Simulation summary

crystal & space group & functional & density of states within about 0.2 eV of the Fermi level [states/eV per atom] & Drude plasma energy (mean over directions) [eV] & Drude plasma energy (in the basal plane) [eV] & Drude plasma energy (along c) [eV] & resistivity times mean free path, ρλ (mean over directions) [10⁻¹⁶ Ω m²] & resistivity times mean free path, ρλ (in the basal plane) [10⁻¹⁶ Ω m²] \\
\hline
W4VRu & P4/mmm & r2SCAN & 0.853 & 3.997 & 4.293 & 3.326 & 11.52 & 10.05 \\